First-principles data

AlZnCuTi in No. 216, in the TiPdZnAl lattice
functional: DFT-r2SCAN
EPC constant λ: 0.325
electron mean free path λ (300 K): 6.203 nm

Cu$_{7}$Ru in No. 225
functional: WC
mean density of states in a window of roughly ±0.2 eV centred on E$_{F}$: 0.697 states/eV per atom